Calculated properties

Formula & Symmetry & Case & Theory & Result \\
\hline
Zn2GaPN4 & I-4 & +1% biaxial strain in the (001) plane & optPBE-vdW & theoretical smallest direct gap 2.732 eV \\
TiGeSi & C2/c & - & r²SCAN & phonon-limited resistivity at 300 K 13 μΩ cm \\
Ba2SnNbO6 & Fm-3m & - & N12-SX & theoretical band gap 0.0 eV \\
TiV2C & Cmcm & - & HSE & lowest optical phonon at the zone centre (negative if imaginary) 190.3 cm⁻¹ \\